DFT results

| Crystal | System | Theory | Remark | Band position (harmonic approximation) [cm-1] |
|---|---|---|---|---|
| (0001) face of beta-Si3N4 carrying 6.0 NH2 sites and 6.0 NH sites per nm² | loss peak (mostly the scissor of NH2 bonded to Si) in the infrared difference spectrum (after less before, reacting groups only, field normal to the surface, 20 cm-1 line width) of the step N-H* + MoF6 → N-MoF5* + HF, 1.5 nm² supercell | r²SCAN+rVV10 | such values missed their lab check in r2SCAN+rVV10; the product may have lower forms | 1537 |